First-principles data

crystal	case	functional	remark	ground-state-site segregation energy from an interstitial site in bulk MoSi₂ (negative if energetically favourable) [eV]
H in an interstitial position at the (211) twin GB of C11b MoSi₂	0.85 nm² per solute atom	r²SCAN	not checked against measurements	-0.71
interstitial C at the coincidence interface of tetragonal MoSi2(110) with TiN(001)	one solute atom per 1.06 nm², matched at 6:12 surface cells, rotated by 1.7°, TiN strained by 2.7% and -3.8%	r²SCAN	not checked against measurements; an idealized interface, with no sites tried inside the TiN	-3.67